Q: What does PBEsol give for randomly distributed In_Si substitutional defects in NiSi (space group Pnma, No. 62) (12.0 per 100 lattice sites, or 24% of the Si sites) (remark: a cell changed shape, which a film might not allow)?
A: The density of states at the Fermi level is 0.25 states/(eV atom).

Q: What does PBEsol give for randomly distributed Zn_W substitutional defects in W (space group Im-3m, No. 229) (3.0 per 100 lattice sites)?
A: The density of states at the Fermi level is 0.44 states/(eV atom).

Q: What does r2SCAN on PBEsol geometries give for W$_{72}$B$_{18}$N$_{10}$ in amorphous form (melt-quenched) (remark: a learned potential made the glass)?
A: The density of states at the Fermi level is 0.47 states/(eV atom).

Q: What does LDA on PBEsol geometries give for randomly distributed Re_Ir substitutional defects in Ir (space group Fm-3m, No. 225) (2.9 per 100 lattice sites)?
A: The density of states at the Fermi level is 0.86 states/(eV atom).

Q: What does LDA on PBEsol geometries give for randomly distributed Nb_Ti substitutional defects in TiSi$_2$ (space group Fddd, No. 70) (11.9 per 100 lattice sites, or 36% of the Ti sites)?
A: The density of states at the Fermi level is 0.19 states/(eV atom).

Q: What does PBEsol give for randomly distributed Mg_Ta substitutional defects in Ta (space group Im-3m, No. 229) (6.0 per 100 lattice sites)?
A: The density of states at the Fermi level is 1.2 states/(eV atom).

Task: estimate the PBEsol + non-self-consistent spin-orbit coupling on rescaled r2SCAN geometries result for a free-standing [100] NW (diameter 0.48 nm) of AlOs (space group Pm-3m, No. 221) (4 atoms per repeat, as Al2Os2).
Answer: density of states at the Fermi level 1.90 states/(eV atom)

Q: What does PBEsol give for randomly placed Ti atoms on Rh sites in Rh (space group Fm-3m) (12.0 per 100 lattice sites)?
A: The density of states at the Fermi level is 1.1 states/(eV atom).